Simulation summary

When cubic NbVMn2 in No. 225 is calculated with DFT-r2SCAN, the reflectance (450 nm) is 50 %, the reflectance (550 nm) is 50 %, the reflectance (633 nm) is 51 % and the reflectance (650 nm) is 51 %.
We ran DFT-r2SCAN on rhombohedral SrLaSn6 in No. 166 and found that its reflectance (450 nm) is 65 %, its reflectance (550 nm) is 70 %, its reflectance (633 nm) is 71 % and its reflectance (650 nm) is 72 %.